[LC-ωPBE-D3(BJ)/SMD//B3LYP-D4 with no outer waters] formation of [CrF(H2O)5]²⁺ from [Cr(H2O)6]³⁺ and F⁻ in aqueous solution with release of H2O (remark: the same calculation in ωB97M-V/SMD missed its lab check; the method's mean absolute error on like measurements is 8.8 log units): log10 of the association constant at 25 °C = 23.7
[PBE0-D3(BJ)/SMD//B3LYP-D4 with 12 explicit outer waters] the aqueous equilibrium [Cu(H2O)6]²⁺ + C2H6O2 ⇌ [Cu(C2H6O2)(H2O)5]²⁺ + H2O, ligand, in any protonation state: ethylene glycol (remark: the same calculation in ωB97M-V/SMD missed its lab check; the method's mean absolute error on like measurements is 2.2 log units; a species often fell apart among outer waters): log10 of the association constant at 25 °C = 0.0
[LC-ωPBE-D3(BJ)/SMD//B3LYP-D4 with no outer waters] aqueous complexation reaction [Fe(H2O)6]3+ + C3H3NS = [Fe(C3H3NS)(H2O)5]3+ + H2O, ligand, in any protonation state: thiazole (remark: the same calculation in ωB97M-V/SMD missed its lab check; the method's mean absolute error on like measurements is 8.8 log units): log10 of the association constant at 25 °C = 2.9
[LC-ωPBE-D3(BJ)/SMD//B3LYP-D4 with no outer waters] aqueous equilibrium [AsCl3] + Cl⁻ ⇌ [AsCl4]⁻ (remark: the same calculation in ωB97M-V/SMD missed its lab check; the method's mean absolute error on like measurements is 8.8 log units): log10 of the association constant at 25 °C = 0.4
[ωB97M-V/C-PCM//B3LYP-D4 with no outer waters] formation of [Cd(NH2OH)(H2O)5]²⁺ from [Cd(H2O)7]²⁺ and NH2OH with release of 2 H2O in aqueous solution, ligand, in any protonation state: hydroxylamine (remark: the same calculation in ωB97M-V/SMD missed its lab check): log10 of the association constant at 25 °C = 2.3
[ωB97M-V/C-PCM//B3LYP-D4 with no outer waters] the aqueous equilibrium [Pb(H2O)6]²⁺ + HO2⁻ ⇌ [Pb(HO2)(H2O)4]⁺ + 2 H2O, ligand, in any protonation state: peroxide (remark: the same calculation in ωB97M-V/SMD missed its lab check): log10 of the association constant at 25 °C = 19.9
[ωB97M-V/SMD//B3LYP-D4 with 12 explicit outer waters] the aqueous equilibrium [Ce(HO2)(H2O)6]²⁺ + HO2⁻ ⇌ [Ce(HO2)2(H2O)5]⁺ + H2O, ligand, in any protonation state: peroxide (remark: this method missed its lab check; the method's mean absolute error on like measurements is 1.8 log units): log10 of the association constant at 25 °C = 4.4, standard Gibbs free energy of reaction at 25 °C = -25.2 kJ mol⁻¹
[r2SCAN-D4/SMD//B3LYP-D4 with 12 explicit outer waters] the aqueous equilibrium [In(H2O)6]³⁺ + C6H4NO2⁻ ⇌ [In(C6H4NO2)(H2O)4]²⁺ + 2 H2O, ligand, in any protonation state: picolinate (remark: the same calculation in ωB97M-V/SMD missed its lab check; the method's mean absolute error on like measurements is 1.9 log units): log10 of the association constant at 25 °C = 9.8
[ωB97M-V/C-PCM//B3LYP-D4 with no outer waters] displacement of one H2O from aqueous [Cr(H2O)6]³⁺ by HPO4²⁻ to form [Cr(HPO4)(H2O)5]⁺, ligand, in any protonation state: phosphate (remark: the same calculation in ωB97M-V/SMD missed its lab check): log10 of the association constant at 25 °C = 41.2
[ωB97M-V/C-PCM//B3LYP-D4 with no outer waters] aqueous-phase ligand exchange [In(H2PO4)(H2O)5]²⁺ + H2PO4⁻ → [In(H2PO4)2(H2O)4]⁺ + H2O, ligand, in any protonation state: phosphate (remark: the same calculation in ωB97M-V/SMD missed its lab check): log10 of the association constant at 25 °C = 15.0
[LC-ωPBE-D3(BJ)/SMD//B3LYP-D4 with no outer waters] aqueous equilibrium [GeF3]⁻ + F⁻ ⇌ [GeF4]²⁻ (remark: the same calculation in ωB97M-V/SMD missed its lab check; the method's mean absolute error on like measurements is 8.8 log units): log10 of the association constant at 25 °C = -4.2
[ωB97M-V/C-PCM//B3LYP-D4 with no outer waters] aqueous complexation reaction [Ru(H2O)6]3+ + NH2OH = [Ru(NH2OH)(H2O)5]3+ + H2O, ligand, in any protonation state: hydroxylamine (remark: the same calculation in ωB97M-V/SMD missed its lab check): log10 of the association constant at 25 °C = 11.7